DFT results

[r²SCAN with HSE06 band edges] ErSi–ZnS(001) interface (remark: this method failed a lab check: a barrier's change between two contacts on one III–V crystal; this method failed a lab check: a barrier's change between two nitrides or other such compounds on Si or Ge; 4f levels left out): electron barrier = 0.896 eV, hole barrier = 2.46 eV
[r²SCAN+rVV10 with HSE06 band edges] Im-3m Mo(110)/I41/amd HfSiO4(101), lattice match 2 (remark: this method failed a lab check: a barrier's change between two metals on one substrate): electron barrier = 3.10 eV, hole barrier = 4.19 eV
[r²SCAN+rVV10 with HSE06 band edges] Fm-3m TaN(100) on P42/mnm MgF2(100) (remark: this method failed a lab check: a barrier's change between two metals on one substrate): electron barrier = 1.63 eV, hole barrier = 8.00 eV
[r²SCAN+rVV10 with HSE06 band edges] Fm-3m Ir(111)/Fm-3m CdO(100), lattice match 2 (remark: this method failed a lab check: a barrier's change between two metals on one substrate): electron barrier = -0.779 eV, hole barrier = 1.66 eV